Calculations on the homogeneous gas reaction in which GeH4 and SiH3N(CH3)2 swap ligands to yield GeH3N(CH3)2 and SiH4 with PBE0-D3(BJ)//ωB97X-D3(BJ) (remark: not checked against measurements) yield an enthalpy of reaction at 298 K of 45.7 kJ/mol.

Calculations on the gas-phase dissociation PCl2(NHMe)⁺ → PCl(NHMe) + Cl⁺ with ωB97M-V//ωB97X-D3(BJ) (remark: not checked against measurements) yield a ΔE of dissociation at 0 K of 7.70 eV.

Calculations on the reaction of adsorbed Ti(CH3)Cl3 with adsorbed AlH3 to give adsorbed Ti(CH3)Cl2 and adsorbed AlH3Cl on Al-terminated γ-TiAl(110) with harmonic transition-state theory on RPBE//rev-vdW-DF2 yield a log10 of the forward rate constant in s⁻¹ at 200 °C, per site at unit coverages of 2.2, a log10 of the forward rate constant in s⁻¹ at 300 °C, per site at unit coverages of 4.2 and a log10 of the forward rate constant in s⁻¹ at 400 °C, per site at unit coverages of 5.6.

With B2GP-PLYP-D3(BJ)//ωB97X-D3(BJ), we obtain for gaseous Ir(acac) (name: (acetylacetonato)iridium) (remark: not checked against measurements) a vertical ionization potential of 6.97 eV and a first adiabatic ionization energy of 6.94 eV.